Calculations on an adatom of Sn on free-standing monolayer 2H-WSe2 with rev-vdW-DF2 (remark: not checked against measurements) yield a formation energy of the neutral defect relative to α-Sn of 2.31 eV. Calculations on boron ad-atom on a single freestanding sheet of 2H-phase MoS₂ with r²SCAN+rVV10 (remark: the same atoms are lower as another defect; not checked against measurements) yield a formation energy of the neutral defect relative to α-B of 3.47 eV. Calculations on freestanding 1T-HfS₂ monolayer with one Na adatom with hybrid DFT (HSE06) (remark: depends on the cell's size; not checked against measurements) yield a zero-charge defect formation energy, bcc sodium metal reservoir of -1.03 eV. Calculations on a vacancy of Mo beside an adatom of H in free-standing monolayer 2H-MoTe2 with hybrid DFT (HSE06) (remark: the same atoms are lower as another defect; a lower bound, as the guest's own compounds aren't counted; not checked against measurements) yield a formation energy of the neutral defect under Mo-rich conditions, with μ_H referenced to H₂ gas of 4.22 eV and a formation energy of the neutral defect under Te-rich conditions, with μ_H referenced to H₂ gas of 3.22 eV. Calculations on an adatom of Au on free-standing monolayer WS2 (2H) under 4% biaxial tension with rev-vdW-DF2 (remark: not checked against measurements) yield a formation energy of the neutral defect relative to bulk fcc Au of 2.52 eV. With hybrid DFT (HSE06), we obtain for CO substituting for Se in freestanding single-layer InSe (remark: the same atoms are lower as another defect; a lower bound, as the guest's own compounds aren't counted; not checked against measurements) an E_f (q = 0), In-rich, μ_C from graphite and μ_O from O₂ gas of 0.76 eV and an E_f (q = 0), Se-rich, μ_C from graphite and μ_O from O₂ gas of 2.05 eV. Calculations on freestanding 1T-PtS₂ monolayer with one Ni adatom with rev-vdW-DF2 (remark: the same atoms are lower as another defect; not checked against measurements) yield a formation energy of the neutral defect relative to bulk fcc Ni of 1.69 eV. Calculations on substitutional vanadium at the Zr site in free-standing monolayer 1T-ZrS₂ with rev-vdW-DF2 (remark: not checked against measurements) yield a formation energy when neutral (from bcc V and hcp Zr) of 2.93 eV. With hybrid DFT (HSE06), we obtain for molybdenum ad-atom on a single freestanding sheet of 2H-phase MoSe₂ (remark: the same atoms are lower as another defect; not checked against measurements) a zero-charge defect formation energy, bcc molybdenum metal reservoir of 4.74 eV, a ΔE_f, neutral charge state, Mo-rich conditions of 4.74 eV and a ΔE_f, neutral charge state, Se-rich conditions of 7.05 eV. Calculations on Cl_N defect in a freestanding h-BN monolayer with rev-vdW-DF2 (remark: depends on the cell's size; a lower bound, as the guest's own compounds aren't counted; not checked against measurements) yield a formation energy of the neutral defect under B-rich conditions, with μ_Cl referenced to Cl₂ gas of 1.91 eV and a formation energy of the neutral defect under N-rich conditions, with μ_Cl referenced to Cl₂ gas of 4.46 eV. With hybrid DFT (HSE06), we obtain for Sn adatom on free-standing monolayer GaS (remark: not checked against measurements) a formation energy of the neutral defect relative to α-Sn of 2.67 eV. With r²SCAN+rVV10, we obtain for Ag_Sn in free-standing monolayer 1T-SnS₂ (remark: not checked against measurements) a formation energy when neutral (from fcc Ag and α-Sn) of 2.96 eV.